crystal	symmetry	system	method	remark	density of states within about 0.2 eV of the Fermi level [states/eV per atom]
Y6Rh5Ga	Immm	(001) surface, 14.5 Å film	HISS	doubtful	0.535
tetragonal AlTiZrSc	P4/nmm	-	WC	-	0.926
AgPt	-	(10-11)-cut slab, thickness ≈ 9 Å, indexed as {20-21} in the underlying hexagonal cell	DFT (r2SCAN)	-	0.760
RhPdZnGa	-	(110) film, about 8 Å thick, with Cd for the outermost Ga	DFT (LDA)	doubtful	0.452
NiBiTe	Pmn21	(100) surface, 11.9 Å film	DFT (r2SCAN)	-	0.597
AlGa2Mg3	-	(010)-cut slab, thickness ≈ 7 Å, indexed as {001} in the underlying tetragonal cell	DFT (r2SCAN)	-	0.386
Zr6C3O2	C2/m	(110) surface, 9.4 Å film	DFT (PBEsol)	-	0.568
hexagonal AgScGe	P-6m2	(11-20) slab, film thickness 10.8 Å	optPBE-vdW	-	0.533